Calculated properties

compound & symmetry & system & theory & result \\
\hline
In5NP3As & Imm2 & -3% uniaxial strain along [100], other dimensions held & r2SCAN meta-GGA & average nearest-neighbor distance 2.438 Å; shortest N–X distance (X in the first shell) 2.240 Å; maximum first-shell bond length around nitrogen 2.271 Å \\
hexagonal SnCoO2 & P6_3/mmc & lattice fixed to that of CrSnO2 & r2SCAN meta-GGA & average nearest-neighbor distance 2.082 Å; average nearest-neighbor distance at the 6-coordinate Co site 1.994 Å \\